ZnAs2 [Pa-3]
functional: SCAN+rVV10
remark: doubtful
relative total energy (P-3m1 phase taken as zero): 10.48 meV/atom

monoclinic Ge3Sn4 [#12]
functional: MACE-MPA-0 (machine-learned potential)
relative total energy (P-3m1 phase taken as zero): 20.04 meV/atom

tetragonal Ag2SrTe2 [#139]
functional: LDA
remark: doubtful: it includes the strain energy of another functional's geometry
relative total energy (P-3m1 phase taken as zero): 37.85 meV/atom

cubic CuMg2 [#225]
functional: RPA@r2SCAN
relative total energy (P-3m1 phase taken as zero): -26.34 meV/atom

Sn3Se2Te [Cmc21]
functional: r2SCAN+rVV10
relative total energy (P-3m1 phase taken as zero): 107.2 meV/atom

cubic Al2AuPd [#225]
functional: WC
remark: doubtful: it includes the strain energy of another functional's geometry
relative total energy (P-3m1 phase taken as zero): -92.27 meV/atom

Zn2InSb2 [Fmm2]
functional: rMS-RPBEl
remark: doubtful: it includes the strain energy of another functional's geometry
relative total energy (P-3m1 phase taken as zero): 43.91 meV/atom